Computed values

the second transition state in the aqueous cleavage of the In-O bond of [In(OH)3-OSi(OH)3]⁻ (a cluster model of a silicate of In) by HF, 3 further explicit waters, etchant at 1 mol/L, a path on which the metal first binds the new group; at this point: 2 H transfers by ωB97M-V/SMD//B3LYP-D4 → In-O Wiberg bond order (bond to the leaving group) 0.25
clean Rh(111), ordered monolayer of the phosphonic acid C18H39O3P (R-PO(OH)2 → RPO3H* + ½ H2, R = octadecyl), grafting density 4.02 molecules/nm², 1 per simulation cell by rev-vdW-DF2 (remark: this kind of calculation missed its lab check; such tilts were far too large) → tilt of the tails from the surface normal 46 degrees
cubic intermetallic Mo3Al [Pm-3n], vacancy-mediated migration of cobalt, Mo-site species + V_Mo pair, chemical-potential range cut off by elemental precipitation or spontaneous vacancies, stability against other compounds not imposed by PBEsol on r2SCAN geometries (remark: the same calculation in r2SCAN missed its lab check; an upper bound; diffusion in real samples may be far faster) → activation energy of diffusion with equilibrium vacancies (Mo-rich) 5.87 eV, activation energy of diffusion with equilibrium vacancies (Al-rich) 5.55 eV
HfO2 [Pca21], Ti on Hf's site next to Y on Hf's site, charge 0, spin 1/2, about C1 symmetry, nucleus: O with 3 Hf at 2.05 to 2.15 Å, 2.71 Å from the atom with the most spin by HSE06 (remark: a lower, rearranged state exists; the electron may be partly the host's own) → net p spin on the atom (in its PAW sphere) 0.029 electrons
Gd-doped polar orthorhombic HfO2 (Pca2₁) with Gd on 6.25% of cation sites and charge-compensating vacancies on 1.56% of O sites, (001)-oriented film at -3% biaxial strain, single Hf30Gd2O63 special quasirandom structure, lowest unconstrained polarization-switching path found for 32 formula units by r2SCAN+rVV10 (remark: not checked against measurements; the path passes a structure below both polar states) → switching barrier 25.8 meV per formula unit
amorphous SiO2 (4.1 OH/nm²), etch step (*O)2Si(OH)2 + HF(g) + NH3(g) → (*O)SiF(OH)2 + *OH + NH3(g) (HF breaking the Si-O back bond, with NH3 as the proton's relay), initial first coordination shell of one Si: four O neighbors at 1.60, 1.63, 1.64, 1.64 Å, in-plane cell area 1.45 nm² by rev-vdW-DF2//r2SCAN+rVV10 (remark: not checked against measurements; a better way to the gas may need less; one patch of a glass that a learned potential made; one site of one small amorphous model; the surface is metastable, as it has a lower form) → desorption energy of the gaseous product 0.70 eV
Cu [Fm-3m], Mn-O pair (Mn on Cu's site and interstitial O), 108-site supercell, 3.05 Å apart, sharing 3 host neighbours, O beside 6 Cu by r2SCAN (remark: not checked against measurements) → binding energy (positive if they attract) -0.002 eV
reactant complex of the gas-phase protolysis W((CH3)3CN)2(N(CH3)2)2 + HCOOH → W((CH3)3CN)2(N(CH3)2)(HCOO) + HN(CH3)2, total electron spin 0 by ωB97X-D3(BJ) → W-N distance (bond that the reaction breaks) 2.01 Å, W-N Mayer bond order (bond that the reaction breaks) 0.83, H-O distance (bond that the reaction breaks) 1.02 Å, H-O Mayer bond order (bond that the reaction breaks) 0.83, W-O distance (bond that the reaction forms) 3.81 Å, W-O Mayer bond order (bond that the reaction forms) 0.03
(111) face of silicon with all top-layer atoms singly terminated by OH, etch step (*Si)3Si(OH) + HCl(g) → (*Si)2SiCl(OH) + *SiH (HCl breaking the Si-Si back bond), 1.15 nm² surface cell by HSE06-D3(BJ)//r2SCAN+rVV10 (remark: r2SCAN+rVV10 missed its lab check on barriers; a higher saddle may lie on the way; a lower path may exist; the saddle covers only a later part of the step; the saddle covers only part of the step) → reverse barrier 1.18 eV
Nd-doped polar orthorhombic HfO2 (Pca2₁) with Nd on 6.25% of cation sites and charge-compensating vacancies on 1.56% of O sites, film orientation (111), biaxial strain +2%, one Hf30Nd2O63 SQS, switching path: uniform, via tetragonal by r2SCAN (remark: not checked against measurements; the tetragonal structure is no minimum here, so the path may pass by others) → switching barrier 58.0 meV per formula unit, energy of the reversed state relative to the start, with the dopants left in place 27.9 meV per formula unit, spontaneous polarization (half the charge switched along c) 40.6 μC/cm²
the intermediate in the aqueous cleavage of the Hf-O bond of Hf(OH)3-OHf(OH)3 (a cluster model of HfO2) by HF, 6 further explicit waters, etchant at 1 mol/L, a path on which the metal first binds the new group; at this point: with the bond whole and a new group other than water on the metal by B3LYP-D4/C-PCM → Hf-O distance (bond to the leaving group) 2.159 Å, Hf-F distance (new bond) 2.007 Å, angle between the new bond and the bond to the leaving group 175 degrees
decomposition of adsorbed WBr5 to adsorbed WBr4 and adsorbed Br on silicon-terminated tetragonal WSi2(112) with 5.6 preadsorbed bromine atoms per square nanometer, surface cell area 1.24 nm² by optB88-vdW//rev-vdW-DF2 (remark: the same calculation in rev-vdW-DF2 missed its lab check on clean surfaces' barriers; the layer has a lower arrangement that the search missed; the surface itself rearranges; the layer rearranges into a lower form than its reference; it binds differently on the clean surface) → energy of the transition state less that on the clean surface, both relative to the gas 4.17 eV
reaction Al(CH3)3I* → Al(CH3)2I* + CH3* on Al/Cu-terminated θ-CuAl2(101) by rev-vdW-DF2 (remark: this method missed its lab check) → activation barrier from the adsorbed reactant 0.70 eV
CoF2(110), reaction Co* + F* + HCl(g) → CoCl* + HF(g) at a top Co atom (originally bonded to 5 F), 1.25 nm² cell by HSE06-D3(BJ)//r2SCAN+rVV10 (remark: not checked against measurements) → reaction energy of the ligand's uptake -0.48 eV
A-lanthanum oxide, nickel on the lanthanum site (NiLa), μ_tot(q = 0) = 3 μB, μ_tot(q = -1) = 2 μB by HISS (remark: the carrier changes its orbital on the way; the host also self-traps holes; from an extrapolated curve; such barriers missed their lab check, and real ones can be far lower) → classical capture barrier from the configuration-coordinate curves (hole capture at charge -1) 0.03 eV
wurtzite gallium nitride [P6₃mc], Tc substitutional on Ga, charge +2, spin 1, about C3v symmetry by HSE06 → net spin on all the Ga atoms 0.15 electrons, net spin on all the N atoms 0.40 electrons, net spin on all the Tc atoms 1.45 electrons